Calculated properties

[r2SCAN+rVV10//rev-vdW-DF2] the reaction (CH3)2NNH2* → CH3N(CH2)NH2* + H* on Ir(111) precovered with 3.1 acac per nm², 1.61 nm² cell, acac: acetylacetonate (remark: the same calculation in rev-vdW-DF2 missed its lab check on clean surfaces' barriers; the layer has a lower arrangement that the search missed; the layer rearranges into a higher form than its reference, and a lower one may exist; the search may have missed a lower arrangement of the layer; it binds differently on the clean surface; the clean surface's cell may differ in width): energy of the transition state less that on the clean surface, both relative to the gas = 1.66 eV
[optB88-vdW//rev-vdW-DF2] the reaction HI* → H* + I* on Ru(0001) precovered with 1.9 (EtCp) per nm², 1.59 nm² cell (remark: the same calculation in rev-vdW-DF2 missed its lab check on clean surfaces' barriers; the clean surface's value is doubtful; the clean surface's cell may differ in width): energy of the transition state less that on the clean surface, both relative to the gas = 0.25 eV
[r2SCAN+rVV10//rev-vdW-DF2] reaction Rh(MeCp)(chd)* → Rh(chd)* + (MeCp)* on Rh(111) precovered with 7.6 CO per nm², 1.57 nm² cell, chd: 1,3-cyclohexadiene (remark: the same calculation in rev-vdW-DF2 missed its lab check on clean surfaces' barriers; the clean surface's value is doubtful; the saddle is mainly another motion than the bond's breaking; the slab's lower magnetic state isn't used): energy of the transition state less that on the clean surface, both relative to the gas = -0.93 eV
[RPBE//rev-vdW-DF2] breakup of surface-bound HCOOH into adsorbed HCO and OH fragments on the (321) face of molybdenum already carrying 1.2 C₆H₆ per square nanometer, 1.67 nm² cell (remark: the clean surface's cell may differ in width): energy of the transition state less that on the clean surface, both relative to the gas = -0.04 eV